Simulation summary

formula, symmetry, case, method, remark, result
orthorhombic Sr2Si, Pnma, -, DFT-HSE06, -, calculated band gap 0.79 eV
Sr7CaTa16O48, Cm, -, r²SCANh, -, formation energy -3.31 eV per atom
Be3Se4Zn, P-43m, -, DFT-HSE06, -, calculated band gap 3.56 eV
BaCuFSe, P4/nmm, -, DFT-r2SCAN, no self-trapped carrier was found, hole self-trapping energy 0.00 eV
O4SnZr, Cmmm, substitutional Te impurity at the Sn site, "the study of a defect (r²SCAN, against HSE06's band edges)", -, "defect's formation energy in mid-gap, under the growth that favours it -0.38 eV"
Ba3Pd2Zn3, Cmcm, -, DFT-r2SCAN, -, bulk modulus 35 GPa
Ba5O4, I4/m, neutral O-site vacancy, r²SCAN+rVV10, -, change of the net moment by a vacancy 0.00 μB
AlCl3, Cmcm, (001) slab, DFT-r2SCAN, -, surface energy 0.05 J/m²
Fe3InSn2, P6/mmm, (0001) slab, RPBE, -, adsorption energy of H by RPBE -0.78 eV; adsorption energy of OH by RPBE -0.45 eV; adsorption energy of H less that of OH by RPBE -0.33 eV
C7Ti8, Fm-3m, -, DFT-r2SCAN, -, density 4.80 g/cm³; energy above competing phases 29 meV/atom; cohesive energy 7.01 eV/atom; states at Fermi level 0.11 per eV per atom
Sc3Te2Se2, C2/m, -, r²SCAN+rVV10, -, shear modulus 37 GPa; Young's modulus 92 GPa
Mg3Pd3Au2, Pmmm, (112) surface, DFT-r2SCAN, -, surface energy 1.19 J/m²